DFT results

With r2SCAN meta-GGA, we obtain for the (100) surface plane of tetragonal Fe2 Pd4 Sn5 Ti2 Zr3 [P4_2/nmc, no. 137] a work function of 4.22 eV.
Calculations on the (001) surface of Co2CuAl3 [P4/mmm] with r2SCAN meta-GGA yield a work function of 4.50 eV.
Calculations on the (110) surface of CeMnFeB6 [Imm2] with r2SCAN meta-GGA yield a work function of 3.44 eV.
Calculations on the (02-21) surface plane of rhombohedral Ge1 Mo2 Ti6 [R-3, no. 148] with r2SCAN meta-GGA yield a work function of 3.64 eV.
Calculations on the (011) surface plane of orthorhombic B1 Fe2 Mn1 [Pnma, no. 62] with DFT (PBEsol) yield a work function of 4.23 eV.
Calculations on the (100) surface plane of Heusler Co2FeIn [Fm-3m, no. 225] with r2SCAN meta-GGA yield a work function of 4.21 eV.
With r²SCAN+rVV10, we obtain for the (10-1) surface plane of monoclinic Br2 Cl4 S1 Tc2 [C2/m, no. 12] a work function of 6.55 eV.
With r2SCAN meta-GGA, we obtain for the (013) surface plane of orthorhombic dinickel silicide (spin-unpolarized) a work function of 5.10 eV. When Ni2Si (Pnma) is measured, the work function is 4.94 eV.
With r2SCAN meta-GGA, we obtain for the (001) surface plane of orthorhombic Al1 Co1 Mn1 [Cmcm, no. 63] a work function of 4.48 eV.
Calculations on the (01-13) surface of ScMo2Re2C4 [P-3m1] with r2SCAN meta-GGA yield a work function of 3.97 eV.
Calculations on the (301) surface plane of tetragonal Cr2 Ga4 Lu1 [I4/mmm, no. 139] with r2SCAN meta-GGA yield a work function of 4.01 eV.
Calculations on the (130) surface plane of orthorhombic Fe2 In1 Zr2 [Cmmm, no. 65] with r2SCAN meta-GGA yield a work function of 3.98 eV.
With r2SCAN meta-GGA, we obtain for the (311) surface plane of cubic Cd3 Pr1 [Fm-3m, no. 225] a work function of 3.48 eV.
Calculations on the (01-15) surface plane of rhombohedral Ag1 Ni1 O3 [R-3, no. 148] with r2SCAN meta-GGA yield a work function of 6.23 eV.
Calculations on the (211) surface plane of cubic Al1 W3 [Pm-3n, no. 223] with r2SCAN meta-GGA yield a work function of 4.45 eV.
With r2SCAN meta-GGA, we obtain for the (041) surface plane of orthorhombic In1 La2 Ni2 [Pbam, no. 55] (spin-unpolarized) a work function of 2.98 eV.
Calculations on the (120) surface plane of tetragonal As4 Mo1 Nb4 [I4/m, no. 87] with DFT (PBEsol) yield a work function of 3.99 eV.
Calculations on the (11-1) surface plane of monoclinic Al1 Fe7 [C2/m, no. 12] with r2SCAN meta-GGA yield a work function of 4.09 eV.
Calculations on the (311) surface plane of tetragonal Mn8 Sn5 Ti7 [P4/m, no. 83] with r2SCAN meta-GGA yield a work function of 4.27 eV.
Calculations on the (11-24) surface plane of hexagonal Ga1 Ge1 Mn4 [P-6m2, no. 187] with r2SCAN meta-GGA yield a work function of 4.21 eV.
With r2SCAN meta-GGA, we obtain for the (001) surface plane of orthorhombic Lu1 N3 Re1 [Pnma, no. 62] a work function of 3.79 eV.
With r2SCAN meta-GGA, we obtain for the (001) surface plane of tetragonal Mn4 Ni1 [I4/m, no. 87] a work function of 3.68 eV.
Calculations on the (103) surface plane of tetragonal Cu1 Ni3 Pd2 [P4/mmm, no. 123] with r2SCAN meta-GGA yield a work function of 4.80 eV.
With r2SCAN meta-GGA, we obtain for the (001) surface plane of tetragonal Ba1 Ge1 Mg1 [P4/nmm, no. 129] a work function of 1.61 eV.